Computed values

reaction Ir(CH2CHCHCH2)(Cp)* → Ir(CH2CHCHCH2)* + (Cp)* on Ir(211) precovered with 1.6 (Cp) per nm², 1.82 nm² cell by harmonic transition-state theory on r²SCAN+rVV10//rev-vdW-DF2 (remark: the same calculation in rev-vdW-DF2 missed its lab check on clean surfaces' barriers; the barrier may be too high, as the path starts above the reactants' lowest state; DFT didn't follow the whole path; may be too fast, as any rise to the separated fragments isn't counted) → lg(k_fwd/s⁻¹) at 200 °C -3.5, lg(k_fwd/s⁻¹) at 300 °C -0.8, lg(k_fwd/s⁻¹) at 400 °C 1.1, log10 of the probability of reaction per impinging gas molecule at 300 °C, provided the layer does not block it 0.0